Computed values

BeHg2Te3 [P3m1] by PET-MAD-S 1.6 (machine-learned potential) => shear modulus (Hill average) 16.40 GPa, Young's modulus (Hill average) 43.61 GPa, elastic constant C11 61.29 GPa, elastic constant C12 29.57 GPa, elastic constant C13 29.58 GPa, elastic constant C33 89.93 GPa
Ga2Si2S3O3 [P1] by SevenNet-0 (machine-learned potential) => shear modulus (Hill average) 19.21 GPa, Young's modulus (Hill average) 50.35 GPa, Poisson's ratio (Hill average) 0.310, longitudinal speed of sound in a polycrystal 4.632 km/s, transverse speed of sound in a polycrystal 2.429 km/s, elastic Debye temperature 312.6 K
CaAuAg [Imma] by MACE-MPA-0 (machine-learned potential) => shear modulus (Hill average) 18.91 GPa, Young's modulus (Hill average) 50.86 GPa, Poisson's ratio (Hill average) 0.345, longitudinal speed of sound in a polycrystal 3.048 km/s, transverse speed of sound in a polycrystal 1.484 km/s, elastic Debye temperature 176.5 K
Ga3AlAs3Sb [R3m] by GAM => shear modulus (Hill average) 35.08 GPa, Young's modulus (Hill average) 85.19 GPa, elastic constant C11 99.92 GPa, elastic constant C12 27.65 GPa, elastic constant C13 20.51 GPa, elastic constant C33 110.2 GPa
AgCuCdSnSe4 [I-4] by PBEsol => shear modulus (Hill average) 17.28 GPa, Young's modulus (Hill average) 47.14 GPa, elastic constant C11 69.35 GPa, elastic constant C12 49.97 GPa, elastic constant C13 51.61 GPa, elastic constant C33 76.03 GPa
AgMgVSO3 [P1] by r²SCAN => shear modulus (Hill average) 10.03 GPa, Young's modulus (Hill average) 27.74 GPa, Poisson's ratio (Hill average) 0.383, longitudinal speed of sound in a polycrystal 3.844 km/s, transverse speed of sound in a polycrystal 1.675 km/s
Na2LuScSeS3 [Pm] by MACE-MPA-0 (machine-learned potential) => shear modulus (Hill average) 27.79 GPa, Young's modulus (Hill average) 68.74 GPa, Poisson's ratio (Hill average) 0.237, longitudinal speed of sound in a polycrystal 4.401 km/s, transverse speed of sound in a polycrystal 2.585 km/s, elastic Debye temperature 304.4 K
V6Al2C [Immm] by PET-OMat-S (machine-learned potential) (remark: doubtful) => shear modulus (Hill average) 74.10 GPa, Young's modulus (Hill average) 195.7 GPa, Poisson's ratio (Hill average) 0.320, longitudinal speed of sound in a polycrystal 7.315 km/s, transverse speed of sound in a polycrystal 3.760 km/s, elastic Debye temperature 532.1 K
AuGaS2 [I-42m] by SevenNet-l3i5 (machine-learned potential) => shear modulus (Hill average) 8.25 GPa, Young's modulus (Hill average) 22.31 GPa, elastic constant C11 47.12 GPa, elastic constant C12 31.87 GPa, elastic constant C13 11.69 GPa, elastic constant C33 32.82 GPa
Mo4Ir3Pt [Cmm2] by PET-OMat-S (machine-learned potential) => shear modulus (Hill average) 147.9 GPa, Young's modulus (Hill average) 379.5 GPa, Poisson's ratio (Hill average) 0.282, longitudinal speed of sound in a polycrystal 5.530 km/s, transverse speed of sound in a polycrystal 3.045 km/s, elastic Debye temperature 409.4 K
Ba2Rh4Ga2AsP [Amm2] by PET-OMat-S (machine-learned potential) => shear modulus (Hill average) 35.49 GPa, Young's modulus (Hill average) 88.88 GPa, highest zone-centre vibration of the computed cell 346.8 cm⁻¹, energy of mixing from BaRh2GaAs and BaRh2GaP in the I4mm structure 1.087 meV/atom, Poisson's ratio (Hill average) 0.252, longitudinal speed of sound in a polycrystal 3.863 km/s
ScAl4P5 [I-4] by PBEsol => shear modulus (Hill average) 28.29 GPa, Young's modulus (Hill average) 76.07 GPa, elastic constant C11 111.5 GPa, elastic constant C12 62.46 GPa, elastic constant C13 68.61 GPa
Ti3Mo2Ni [P4/mmm] by PET-OMat-S (machine-learned potential) => shear modulus (Hill average) 21.36 GPa, Young's modulus (Hill average) 61.33 GPa, elastic constant C11 214.0 GPa, elastic constant C12 149.1 GPa, elastic constant C13 116.7 GPa, elastic constant C33 234.6 GPa
Cd3Hg3S2Se4 [P3m1] by PET-OMat-S (machine-learned potential) => shear modulus (Hill average) 14.99 GPa, Young's modulus (Hill average) 40.51 GPa, elastic constant C11 66.37 GPa, elastic constant C12 38.31 GPa, elastic constant C13 31.17 GPa, elastic constant C33 75.41 GPa
Pb2SiO4 [I4/mmm] by MACE-MPA-0 (machine-learned potential) (remark: doubtful: the cell is unstable against strain in DFT) => shear modulus (Hill average) 25.75 GPa, Young's modulus (Hill average) 69.62 GPa, elastic constant C11 143.2 GPa, elastic constant C12 78.45 GPa, elastic constant C13 49.07 GPa, elastic constant C33 93.75 GPa
Nb3WMo6 [Amm2] by PET-OMat-S (machine-learned potential) => shear modulus (Hill average) 92.36 GPa, Young's modulus (Hill average) 244.7 GPa, highest zone-centre vibration of the computed cell 254.9 cm⁻¹, energy of mixing from W2Mo3 and Nb2Mo3 in the I4/mmm structure -12.41 meV/atom, Poisson's ratio (Hill average) 0.325, longitudinal speed of sound in a polycrystal 5.836 km/s